Simulation summary

With RPBE, we obtain for SrTiO3 in Imma (-1.5% uniaxial strain along [100], other dimensions held) an E_strained − E_unstrained of 2.688 meV atom⁻¹ and a stress along the uniaxial loading direction (positive for tension) of -4.741 GPa.
With r2SCAN, we obtain for SnGeS3Se in P1 (+3% biaxial strain in the (001) plane) an E_strained − E_unstrained of 1.844 meV atom⁻¹ and a mean in-plane stress (negative in compression) of 0.365 GPa.